Simulation summary

We ran rev-vdW-DF2 on InAl3As4 [P2/m] and found that its mean atomic volume is 20.3 A^3/atom.
When antimonselite (antimony selenide) ((100)-plane biaxial strain: -0.75%) is calculated with HSE06@PBE, the theoretical band-gap energy is 1.33 eV. In the lab, unstrained Sb2Se3 (Pnma) shows a band gap of 1.2 eV (300 K).
We ran r2SCAN on Ga3N2P [P63mc] and found that its DOS within ~0.4 eV of EF is 0.050 states/eV per atom.
When Cr3O [P-31c] is calculated with PBE (remark: doubtful: it includes the strain energy of another functional's geometry), the formation energy is -0.37 eV/atom.
When indium fluoride (InF3) [Pm-3m] (ε_biax = -3.6% in the (001) plane, all other strains zero) is calculated with LDA, the theoretical band-gap energy is 4.21 eV. Measurements on unstrained InF3 (R-3c) find a band gap of 8.2 eV.
When ordered Cd0.25Zn0.75O [P4mm] is calculated with PBE+D3(BJ), the density ρ is 6.350 g cm⁻³, the ⟨dNN⟩ is 2.052 Å, the cell parameter a is 3.951 Å, the unit cell dimension c is 6.240 Å and the avg. NN distance at the Zn site (4 neighbors) is 2.047 Å.
We ran MACE-MPA-0 (machine-learned potential) on Al3V3N8 [P-6] (+0.8% [1-100] uniaxial strain) and found that its E_strained − E_unstrained is 0.249 meV atom⁻¹ and its uniaxial stress (tension positive) is 0.809 GPa.
We ran LDA on GeBi3SbS7 [P3m1] and found that its mean atomic volume is 23.2 A^3/atom.